Computed values

With GFN1-xTB (tight binding), we obtain for Sn$_2$Ge$_2$Si$_3$ [No. 160] (+0.8% equibiaxial strain in (0001)) an energy relative to the unstrained cell of 1.021 meV/atom and a mean in-plane stress, positive in tension of 0.803 GPa.

With GGA-PBEsol, we obtain for tetragonal Zn$_3$P$_2$ (ε_[001] = +2.4%, uniaxial) an energy relative to the unstrained cell of 2.278 meV/atom and a uniaxial stress, positive in tension of 2.145 GPa.

Calculations on Sn$_2$Ge$_5$Se$_3$Te$_4$ [No. 8] (+1% equibiaxial strain in (100)) with r²SCAN yield an energy relative to the unstrained cell of 1.346 meV/atom and a mean in-plane stress, positive in tension of 0.855 GPa.

With mBEEF, we obtain for Mg5Pd4Pt [P4/mmm] (+1.12% shear strain between [100] and [001]) an energy relative to the unstrained cell of 0.481 meV/atom and a shear stress of 0.900 GPa.

Calculations on La$_4$Ti$_3$O$_{12}$ [No. 148] (-2% equibiaxial strain in (11-20)) with PET-MAD-S 1.6+D3(BJ) (machine-learned potential) yield an energy relative to the unstrained cell of 9.076 meV/atom and a mean in-plane stress, positive in tension of -6.295 GPa.

Calculations on SrCuMnGe2 [I-4m2] (+2% uniaxial strain along [001]) with MACE-MPA-0 (machine-learned potential) yield an energy relative to the unstrained cell of 1.416 meV/atom and a uniaxial stress, positive in tension of 1.139 GPa.

Calculations on Zr$_4$GaSiC$_2$ [No. 187] (-1.2% equibiaxial strain in (10-10)) with PET-OMat-S (machine-learned potential) yield an energy relative to the unstrained cell of 3.377 meV/atom and a mean in-plane stress, positive in tension of -2.827 GPa.

Calculations on Ta$_4$Mo$_3$ [No. 139] (uniaxial ε_[100] = +2%, ε$_⊥$ = 0) with EAM (force field) yield an energy relative to the unstrained cell of 6.215 meV/atom and a uniaxial stress, positive in tension of 5.747 GPa.

With PET-OMat-S (machine-learned potential), we obtain for Y$_2$AuPd$_3$ [No. 99] (uniaxial ε_[100] = +1.5%, ε$_⊥$ = 0) an energy relative to the unstrained cell of 1.474 meV/atom and a uniaxial stress, positive in tension of 1.569 GPa.

Calculations on InGaAs2 [P3m1] (+2.4% biaxial strain in the (10-10) plane) with PET-MAD-S 1.6 (machine-learned potential) yield an energy relative to the unstrained cell of 11.20 meV/atom and a mean in-plane stress, positive in tension of 2.792 GPa.

Calculations on SnGeSSe [No. 11] (+2% biaxial strain in (001), no Poisson relaxation) with rev-vdW-DF2 yield an energy relative to the unstrained cell of 4.969 meV/atom and a mean in-plane stress, positive in tension of 1.694 GPa.

Calculations on BaYAgSe$_3$ [No. 63] (-2% equibiaxial strain in (001)) with GGA-PBEsol yield an energy relative to the unstrained cell of 7.869 meV/atom and a mean in-plane stress, positive in tension of -2.380 GPa.

With PET-MAD-S 1.6 (machine-learned potential), we obtain for TaGeNi12Ga2 [I4/mmm] (-3% biaxial strain in the (001) plane) an energy relative to the unstrained cell of 19.24 meV/atom and a mean in-plane stress, positive in tension of -9.782 GPa.

Calculations on Pb5HgS6 [C2/m] (+1.6% biaxial strain in the (001) plane) with r²SCAN yield an energy relative to the unstrained cell of 2.876 meV/atom and a mean in-plane stress, positive in tension of 1.127 GPa.

Calculations on a nanosheet of WMoS$_3$Se (uniaxial strain of +2% in the sheet plane, transverse to the shortest primitive vector) with Stillinger-Weber (force field) yield an energy relative to the unstrained cell of 3.898 meV/atom and a uniaxial stress, positive in tension of 2.128 N/m.

With WC, we obtain for InAlS$_3$ [No. 161] (+1% equibiaxial strain in (0001)) an energy relative to the unstrained cell of 2.133 meV/atom and a mean in-plane stress, positive in tension of 1.815 GPa.

With LAK, we obtain for CaSb [No. 194] (+4.5% equibiaxial strain in (0001)) (remark: doubtful: the k-mesh, or the interpolation on it, may be too coarse) an energy relative to the unstrained cell of 29.97 meV/atom and a mean in-plane stress, positive in tension of 3.098 GPa.

With PET-OMat-S (machine-learned potential), we obtain for Zr$_2$N$_2$O [No. 139] (+3% equibiaxial strain in (100)) an energy relative to the unstrained cell of 16.27 meV/atom and a mean in-plane stress, positive in tension of 5.021 GPa.

With PET-OMat-S (machine-learned potential), we obtain for Sr2InBi5 [Cmmm] (+6.75% shear strain between [100] and [010]) an energy relative to the unstrained cell of 7.198 meV/atom and a shear stress of 1.080 GPa.

With GGA-PBEsol, we obtain for TaAs$_2$ [No. 12] (+0.75% [010]/[001] shear strain) an energy relative to the unstrained cell of 0.332 meV/atom and a shear stress of 0.810 GPa.

With CHGNet 0.3.0 (machine-learned potential), we obtain for Nb$_3$Ni$_4$ [No. 139] (+0.75% equibiaxial strain in (110)) an energy relative to the unstrained cell of 1.141 meV/atom and a mean in-plane stress, positive in tension of 1.719 GPa.

Calculations on MgPt4Zn3 [I4/mmm] (+2.4% biaxial strain in the (100) plane, other dimensions held) with PET-OMAD-S (machine-learned potential) yield an energy relative to the unstrained cell of 17.40 meV/atom and a mean in-plane stress, positive in tension of 7.695 GPa.

Calculations on KMgBiI$_6$ [No. 149] (+1.5% equibiaxial strain in (0001)) with r2SCAN+rVV10 yield an energy relative to the unstrained cell of 1.865 meV/atom and a mean in-plane stress, positive in tension of 0.478 GPa.

With MACE-MPA-0 (machine-learned potential), we obtain for Os2Fe4GaSn [Amm2] (-2.4% biaxial strain in the (010) plane) an energy relative to the unstrained cell of 12.23 meV/atom and a mean in-plane stress, positive in tension of -5.949 GPa.